DFT results

the reaction HCOOH* → HCOO* + H* on Ru(10-15) precovered with 1.8 (Cp) per nm², 1.69 nm² cell by harmonic transition-state theory on optB88-vdW//rev-vdW-DF2 (remark: the same calculation in rev-vdW-DF2 missed its lab check on clean surfaces' barriers; any barrier to entering the layer is left out) => log10 of the reactive sticking probability at 300 °C, assuming no blocking by the layer 0.0